DFT results

saddle point for C migration into the Mo(111) surface, 1.9 carbon atoms nm⁻², on the path linking the energetically preferred shallow (≤ 2.15 Å) and deeper (2.15–4.3 Å) subsurface positions by rev-vdW-DF2 → maximum relaxation distance of any host atom 0.38 Å, host deformation energy 1.76 eV
clean InP(110) slab, etch step SOCl2(g) → 2 Cl (each on 1 In) + SO (on 1 In and 1 P) (SOCl2 breaking its S-Cl bond), simulation cell with a 1.47 nm² cross-section parallel to the surface by HSE06-D3(BJ)//r2SCAN+rVV10 (remark: not checked against measurements) → binding energy of the reactant on the surface before reaction (negative if bound) -0.66 eV, ΔE$_{rxn}$ (separated reactants → product) -2.32 eV
amorphous InGaO_x (In/Ga = 1/2), Ga atom (bonded to 4 O at 1.79 to 1.89 Å), pristine structure from quench run 7 by r2SCAN with semicore states (remark: such values missed their lab check; a learned potential made the glass) → NQCC C_Q for Ga-71 -16.4 MHz
bixbyite In$_2$O$_3$ (Ia$\bar{3}$), ($\mathrm{Zn_{In}}$–$\mathrm{v_{In}}$) defect complex, at In sites with 6 O neighbors (average 2.18 Å) and 6 O neighbors (average 2.19 Å), spin moment 0 μB in the -2 charge state and 1 μB in the -3 charge state, with the -2 charge state in a metastable structure by HISS (remark: one charge is never the lowest (negative U); a lower electronic state was found; the pair isn't bound at some charges; one vibration describes it poorly; the host also self-traps holes; from an extrapolated curve; such barriers missed their lab check, and real ones can be far lower) → Marcus activation energy for hole capture by the defect in charge state -3 0.09 eV